With r2SCAN+D3(BJ), we obtain for hexagonal ZnIn₂S₄ (P-3m1, trigonal) a harmonic mean of the directional hole effective masses of 2.495 m0.